First-principles data

C migration along the Σ9 (221)[1-10] symmetrical tilt grain boundary in fcc Ag
functional: RPBE
remark: the same calculation in r2SCAN missed its lab check
segregation energy from its most stable site in bulk Ag (negative if bound): -0.12 eV